Simulation summary

low-cristobalite SiO2(101) carrying 4.9 non-geminal silanols per nm², with 4.9 HCl per nm² added, one impact of a neutral 50 eV Ar atom, incidence along the normal, b = 1.42 Å to Cl at height 2.3 Å above the top and b = 0.07 Å to H at height 0.8 Å above the top, aimed 0.1 Å from the highest Si atom, slab at 0 K, depths referenced to the host's highest atom, positive below, negative above
functional: r²SCAN molecular dynamics
remark: one trajectory, not a mean
distance from the projectile to its nearest atom (at 27.3 fs): 1.51 Å
distance from the projectile to its nearest atom (at 33.3 fs): 1.60 Å
distance from the projectile to its nearest atom (at 79.1 fs): 2.29 Å
distance from the projectile to its nearest atom (at 199.3 fs): 3.15 Å
distance from the projectile to its nearest atom (at 354.4 fs): 3.06 Å
distance from the projectile to its nearest atom (at 501.3 fs): 3.51 Å

non-crystalline Ga2O3, H atom (neighbours Ga at 1.67 Å (which has 4 O), Ga at 1.89 Å (4 O); nearest O at 2.44 and 2.48 Å) at an O vacancy holding one H (charge -1; as H on metal; the missing O was bonded to 3 Ga; nearest metals Ga at 1.9 Å, Ga at 2.0 Å, Ga at 2.2 Å, Ga at 3.0 Å and Ga at 3.2 Å)
functional: LAK on r²SCAN geometries
remark: such values missed their lab check, which had only other elements; a learned potential made the glass; metals trap two of the electrons
quadrupole coupling C_Q of ²H: 0.067 MHz
field-gradient asymmetry η: 0.23

gaseous Ir(SiH2Cl)(EtCp)Cl(CO)
functional: ωB97X-D3(BJ)
dipole moment: 5.74 D

hafnon (HfSiO4), Ti_Hf, charge -1, spin 1/2, about D2d symmetry, nucleus: O with 1 Si at 1.61 Å, 1 Hf at 2.08 Å and 1 Ti at 2.27 Å, 2.27 Å from the atom with the most spin, mean of 4 alike
functional: r²SCAN on HSE06 geometries
remark: in a test radical the isotropic part was over 25% off the all-electron value
isotropic ¹⁷O hyperfine coupling a: 2.10 MHz
axial ¹⁷O hyperfine coupling b (A∥ = a + 2b): -0.55 MHz

the reaction Al(C2H5)2(dmap)* → Al(C2H5)(dmap)* + C2H5* on Al-terminated NiAl(100), dmap: 1-dimethylamino-2-propoxide
functional: rev-vdW-DF2
remark: this method missed its lab check; no saddle was found on the path
energy of the proposed path's top above the adsorbed reactant: 0.00 eV
energy of the proposed path's top relative to the gas-phase reactant: -2.31 eV

thermal ALD of HfSi on Si-terminated HfSi(210) (axes b < c < a) from Hf(N(CH3)2)3Cp, then SiH3CH3, doses: 10 Pa for 2 s then 100 Pa for 10 s, with 5 s purges
functional: a mean-field microkinetic model on r²SCAN+rVV10//rev-vdW-DF2 (worse than guessing on published processes)
remark: this model missed its lab check; the model has no sink for the precursor's carbon, so any that stays limits growth; no growth of HfSi, with solid SiC favoured; that may be false, as this functional puts deposition too far uphill
net Hf growth per cycle (100 °C): 0.00 atoms/nm²
net Si growth per cycle (100 °C): 0.00 atoms/nm²
net Hf growth per cycle (200 °C): 0.00 atoms/nm²
net Si growth per cycle (200 °C): 0.00 atoms/nm²
net Hf growth per cycle (300 °C): 0.00 atoms/nm²
net Si growth per cycle (300 °C): 0.00 atoms/nm²

formation of Mo(SiH3O)(SiH3)Cl3 from MoOCl3 and Si2H6 via gas-phase addition
functional: ωB97M-V//ωB97X-D3(BJ) (ωB97X-V for some structures)
Eckart tunneling factor at the highest transition state (100 °C): 1.1
Eckart tunneling factor at the highest transition state (200 °C): 1
Eckart tunneling factor at the highest transition state (300 °C): 1
Eckart tunneling factor at the highest transition state (400 °C): 1

ZnO, Li_i-Cu_Zn complex, charge 0, atom: Li with 4 O at 1.86 to 2.17 Å, 1 Cu at 2.20 Å and 3 Zn at 2.44 to 2.61 Å, part of the defect
functional: PBEsol ΔSCF on r²SCAN geometries
remark: such values missed their lab check, which had only other elements
core-level Li 1s binding-energy shift (relative to Li on Zn's site at charge -1): 0.82 eV

commensurately strained Al0.25Ga0.75N on (0001) GaN, Ga atom (bonded to 3 N at 1.96 to 2.06 Å and 1 Ga at 2.76 Å; 2.3 Å from the defect's centre; 0.9 Å into the GaN from the interface at the Ga face (0001) of GaN) at an N vacancy with added F (charge 0; 2.2 Å into the GaN from the interface at the Ga face (0001) of GaN) in a stack
functional: PBEsol ΔSCF on HSE06 geometries
remark: atoms' shifts narrowly missed their lab check; one small model of the interface; the alloy is an ordered stand-in
core-level Ga 2p binding-energy shift (relative to the mean line inside the GaN without the defect): -0.25 eV
initial-state part of the Ga 2p shift (relative to the mean line inside the GaN without the defect): 0.12 eV
final-state (screening) part of the Ga 2p shift (relative to the mean line inside the GaN without the defect): -0.37 eV

In-Zn-O in the amorphous phase (In:Zn at. ratio 1:1), O atom (bonded to 2 In and 2 Zn; 3.05 Å from the defect) at an O vacancy (charge 0; the missing O was bonded to 3 In and 1 Zn; nearest metals Zn at 1.6 Å, In at 2.0 Å, In at 2.0 Å, In at 2.9 Å and In at 3.1 Å)
functional: r²SCAN
remark: such values missed their lab check; a learned potential made the glass
quadrupole coupling C_Q of ¹⁷O: -3.16 MHz
field-gradient asymmetry η: 0.74

bare amorphous HfO2, S atom (in SH; bonded to H, and to Hf of the surface; accepting an H bond from O) of reacted H2S (split into SH (on Hf) and H (on O)), coverage 0.84 per nm²
functional: r²SCAN on r²SCAN+rVV10 geometries
remark: one small patch, and a learned potential made the glass; other products may be lower
Bader charge of S (ground state): -0.51 e
Bader charge of S (with the core hole, counting its charge): -0.28 e
adsorbate's gain of Bader electrons with the core hole (which overstates the charge transfer): 0.30

first intermediate in the aqueous cleavage of the Si-O bond of Si(OH)3-OC2H5 (a cluster model of deposited SiO2) by HF, 3 further explicit waters, etchant at 1 mol/L, associative path; at this point: adduct
functional: B3LYP-D4/C-PCM
Si-O distance (bond to the leaving group): 1.734 Å
Si-F distance (new bond): 1.758 Å
angle between the new bond and the bond to the leaving group: 177 degrees

MoSi2 (#139), P at a vacancy trap on the Si sublattice, P coordinated by 5 Mo and 9 Si
functional: RPBE on rescaled r²SCAN geometries
remark: not checked against measurements
binding energy of interstitial P to the vacancy (positive if they attract, without zero-point energy): 7.18 eV
binding energy of interstitial P to the vacancy (positive if they attract, with zero-point energy from r2SCAN): 7.20 eV

GaSb, Pt_Ga
functional: DD-RSH-CAM
remark: a further charge may be stable
highest stable charge: 0.00 e

bare Ru(0001) slab, C atom (bonded to 3 H and C; one of 8 alike) of intact adsorbed Ti(OiPr)4, areal coverage of 0.63 per square nanometer
functional: PBEsol ΔSCF on r²SCAN+rVV10 geometries
remark: its lab check passed, but had no case like this
core-level C 1s binding energy (from the Fermi level, calibrated to one measured line): 284.84 eV

ZrSi2 (#63), C49 phase (c < a < b setting), uniaxial tension along [100], lateral stresses relaxed
functional: r²SCAN
Young's modulus (at small strain): 205 GPa

gaseous MnCp(CO)(PH3), name: carbonyl(cyclopentadienyl)(phosphine)manganese
functional: r²SCAN-D4//ωB97X-D3(BJ)
remark: a ground state's spin is unsure
electronic energy of the quintet relative to the triplet: 0.81 eV

Si, Se_Si-Ga_Si complex, charge 0, spin 1/2, about C3v symmetry, nucleus: Si with 4 Si at 2.35 to 2.36 Å, 3.72 Å from the atom with the most spin, mean of 6 alike
functional: r²SCAN on HSE06 geometries
remark: probably depends on the cell's size; the isotropic part lacks core polarization
isotropic ²⁹Si hyperfine coupling a: -15.5 MHz
axial ²⁹Si hyperfine coupling b (A∥ = a + 2b): -0.82 MHz

RuTi (Pm-3m), cleavage on the (100) plane, with a stepped cut in a cell of 3.07 × 6.13 Å
functional: r²SCAN+rVV10 on r²SCAN geometries
remark: not checked against measurements; r2SCAN probably overstates the clean faces' magnetism
relaxed work of separation (both faces together, for the lowest structure found in r2SCAN): 6.70 J/m²

Mn GB diffusion in bcc Mo (along the Σ3(112)[1-10] STGB)
functional: r²SCAN
remark: this method missed its lab check
energy of the substitutional Mn above the most stable state of Mn there: 0.00 eV
energy of the pair of substitutional Mn and a vacancy on Mo sites above the most stable state of Mn there: 2.58 eV
energy of the Mn interstitial or interstitialcy above the most stable state of Mn there: 3.61 eV

Cd–S bond cleavage in Cd(OH)(H2O)2-SH (a cluster model of CdS) by H3PO4 in aqueous solution, direct mechanism with no adduct intermediate, 3 additional explicit waters, etchant concentration 1 mol/L
functional: PBE0-D3(BJ)/SMD//B3LYP-D4
remark: this method missed its lab check; includes the metal's uptake of water; the metal may hold too few waters
Gibbs energy of the reactant complex relative to the separated reactants (25 °C): -49.4 kJ/mol
Gibbs energy of the transition state relative to the separated reactants (2 Cd-O bonds form and Cd-S breaks, 25 °C): 3.1 kJ/mol
Gibbs energy of the product complex relative to the separated reactants (25 °C): -2.5 kJ/mol

bare (10-10) surface of AlN, etch step *AlBr + HBr(g) → *AlBr-Br + H (on 1 N), where Br is shared with Al (HBr splitting its H-Br bond; once the site has reacted with 1 HBr), A_cell = 0.93 nm²
functional: r²SCAN+rVV10
remark: other bonds change too; the product isn't quite the equation's
zero-point correction to the reaction energy (from the separated reactants to the product): 0.15 eV

conversion of surface-bound cyclo[CCHCH2CHCHCHCHCH] to cyclo[CCCH2CHCHCHCHCH] by O adatoms, with OH* as co-product, on Rh(100)
functional: harmonic transition-state theory on r²SCAN+rVV10//rev-vdW-DF2
remark: the same calculation in rev-vdW-DF2 missed its lab check on barriers
log10 of the forward rate constant in s⁻¹ (200 °C, per site at unit coverages): 0.3
log10 of the forward rate constant in s⁻¹ (300 °C, per site at unit coverages): 2.4
log10 of the forward rate constant in s⁻¹ (400 °C, per site at unit coverages): 3.9
log10 of the backward rate constant in s⁻¹ (300 °C, per site at unit coverages): 1.1

GaAs, Na_Ga, charge -1, spin 1/2, about C3v symmetry, nucleus: Ga with 4 As at 2.44 to 2.45 Å, 5.84 Å from the atom with the most spin, mean of 3 alike
functional: PBEsol on HSE06 geometries
remark: the isotropic part lacks core polarization
isotropic ⁶⁹Ga hyperfine coupling a: 14.6 MHz
axial ⁶⁹Ga hyperfine coupling b (A∥ = a + 2b): 3.72 MHz